DFT results

r²SCAN predicts that HfNbZrTiO8 [Pm] has a computed E_gap of 0.00 eV.
MACE-MPA-0 (machine-learned potential) predicts that the rhombohedral AlBi₂O₆Ti(112̄0) surface [R3̄] (8.3 Å thin film) has a surface energy σ of 0.53 J/m².
GGA-PBEsol gives the (100) surface of PtCuAl2 [P21] (14.2 Å film) a vacuum work function of 4.76 eV.
rev-vdW-DF2 gives a neutral vacancy on the W sublattice in trigonal MoSe₂Te₂W [P3m1] (24 atoms per supercell, pure elements as reference) (remark: doubtful: it includes the strain energy of another functional's geometry) a defect formation energy of 2.73 eV.
PET-OMat-S (machine-learned potential) predicts that the orthorhombic HfPtSi₂(010) surface [Pmn2₁] (17.1 Å thin film) has a surface energy σ of 1.61 J/m².
PBEsol+D3(BJ) predicts that the (010) surface of monoclinic KO3Cl [P21/m] (8.4 Å film) has a surface energy σ of 0.41 J/m².
HSE gives SnSb2Se2Te2 [R3m] a computed direct band gap of 0.236 eV.
GGA-PBEsol predicts that a sheet of GeBiSbSe4 has a unit-cell parameter a of 3.989 Å and a height difference Δz between the highest and lowest atoms of 10.34 Å.
GGA-PBE predicts that a neutral Se-on-Ge antisite (next to 2 S and 1 Se) in a sheet of Ge2SSe (32-atom cell) (remark: doubtful) has an electron affinity χ of 3.80 eV.
r²SCAN predicts that the monoclinic ordered PbS₀.₈Te₀.₂(010) surface [C2/m] (4.3 Å thin film) (remark: doubtful: it includes the strain energy of another functional's geometry) has a surface energy σ of 0.21 J/m².
rVV10 predicts that a Ge atom occupying a P lattice site (next to 1 Al, 2 B and 1 P) in monoclinic AlBP₂ [C2/m] (site fraction 1/24) has an electronic density of states near the Fermi level (within about 0.4 eV) of 0.081 states/eV per atom.
rev-vdW-DF2 gives the tetragonal CoMnV₂(110) surface [P4/mmm] (8.1 Å thin film) (remark: doubtful: it includes the strain energy of another functional's geometry) a surface energy σ of 2.73 J/m².
rev-vdW-DF2 gives orthorhombic ordered Al₀.₅Ga₀.₅H₃ [Imma] (remark: doubtful: it includes the strain energy of another functional's geometry) an energy of mixing ΔE_mix (reference states: AlH₃ and GaH₃, both in space group Fd3̄m) of 14.10 meV/atom.
LAK gives a 2D slab of rhombohedral Sc₂Te₃ (scandium sesquitelluride) [R3̄m] (1 monolayer) an E_vac − E_VBM of 5.44 eV.
r²SCAN gives the monoclinic NiPd₃(001) surface [C2/c] (6.6 Å thin film) a net magnetic moment μ of 0.51 Bohr magnetons per atom.
In experiments on SiO2 (P6222), a = 5.01, c = 5.47 Å (high quartz (hexagonal), high-temperature form) and the density is 2.52 g/cm³ (high-temperature quartz, high-temperature form). GGA-PBE gives beta-quartz silicon(IV) oxide a unit-cell parameter a of 5.107 Å, a unit-cell parameter c of 5.588 Å, a crystallographic density Dx of 2.371 g/cm3, a mean distance to the closest neighbouring atom of 1.623 Å and a mean separation ⟨d⟩ between silicon and its 4 closest neighbors of 1.623 Å.